Q: What does rev-vdW-DF2 give for MoOCl4 on a (2×1)-O overlayer at threefold hollows on W(110), θ_O = 1/2 ML (molecularly adsorbed at 0.88 per nm²) (remark: partly dissociated, with a bond stretched by over 18%; at best metastable, as a reacted form is lower in r2SCAN+rVV10; a bond of the surface opens)?
A: The shortest bond from adsorbate Mo to surface W is 2.79 Å.